DFT results

monoclinic ZrO$_2$ [P2$_1$/c, no. 14], Zr-site Si adjacent to a vacant O site, defect charge -1, O site with CN = 3, C1 point symmetry by PBEsol at r2SCAN's lattice => ⟨d(Si–O)⟩ over 2 O neighbors of the defect Si 1.722 Å